Se substituting for F (2-fold site) in Rb2CrF5 [P4/mmm] (1 in 20) was studied in r²SCAN, where its net spin moment of the cell equals 1 μB and its largest spin moment on one atom equals 2.517 μB.
Within PBEsol+SOC, W replacing U in YUO4 [I4_1/amd] (on 1 of 4 sublattice sites) is found to have a net spin moment of the cell of 3.038 μB, a largest spin moment on one atom of 0.988 μB and a largest orbital moment on one atom, in size of 1.061 μB.
A neutral Cu interstitial defect in SrPtH4 [Immm] (36-atom supercell) was studied in AM05 (remark: doubtful), where its net spin moment of the cell equals 0.006 μB and its largest spin moment on one atom equals 0.001 μB.
Within r²SCAN, Fe replacing Sn in SnPtS2Se2 [C2] (on 1 of 4 sublattice sites) is found to have a net spin moment of the cell of 4 μB and a largest spin moment on one atom of 3.334 μB.
Dy substituting for Lu in scheelite-type LuVO4 [I41/a] (25% Dy) was studied in HSE12s, where its net spin moment of the cell equals 5 μB and its largest spin moment on one atom equals 4.925 μB.
N replacing O (site 3 of 4) in Mg3Zn4O7 [C2] (on 1 of 14 sublattice sites) was studied in r²SCAN, where its net spin moment of the cell equals 1 μB and its largest spin moment on one atom equals 0.635 μB.
Ge replacing O (site 1 of 3) in α-molybdic anhydride [Pnma] (x_Ge = 8.33%) was studied in optPBE-vdW (remark: doubtful), where its net spin moment of the cell equals 0.231 μB and its largest spin moment on one atom equals 0.147 μB.
Cd replacing Si in pyrochlore indium pyrosilicate (on 1 of 8 sublattice sites) was studied in GGA-PBEsol, where its net spin moment of the cell equals 2 μB and its largest spin moment on one atom equals 0.201 μB.
Within LDA, Pb replacing Al in Ca3Al2P4 [C2/c] (on 1 of 8 sublattice sites) is found to have a net spin moment of the cell of 0.928 μB and a largest spin moment on one atom of 0.160 μB.
B replacing C in K2MgC2O6 [R-3m] (on 1 of 8 sublattice sites) was studied in BLYP, where its net spin moment of the cell equals 0.973 μB and its largest spin moment on one atom equals 0.214 μB.
Within GGA-PBEsol, vanadium replacing Hf in CaLa2HfO6 [R3] (on 1 of 4 sublattice sites) is found to have a net spin moment of the cell of 1 μB and a largest spin moment on one atom of 0.762 μB.
Within r2SCAN+rVV10, Si replacing P in monobasic potassium phosphate [Fdd2] (on 1 of 4 sublattice sites) is found to have a net spin moment of the cell of 1 μB and a largest spin moment on one atom of 0.406 μB.
Within r²SCAN, N replacing O (next to 1 W) in Ba2WMoO8 [I-4] (on 1 of 16 sublattice sites) is found to have a net spin moment of the cell of 1 μB and a largest spin moment on one atom of 0.615 μB.
V substituting for Cr in MgCrPd6 [Pmmm] (1 in 4) was studied in r²SCAN (remark: doubtful), where its net spin moment of the cell equals 2.302 μB.
Within r²SCAN, Bi substituting for Cd in Mg2CdZnS4 [I-42m] (1 in 4) (remark: doubtful: the moment doesn't fit the electron count, so bands are partly filled on this k-mesh) is found to have a net spin moment of the cell of 0.704 μB and a largest spin moment on one atom of 0.222 μB.
Sb replacing Te in a sheet of ZrTeHI (on 1 of 9 sublattice sites) was studied in r²SCAN, where its net spin moment of the cell equals 1 μB and its largest spin moment on one atom equals 0.296 μB.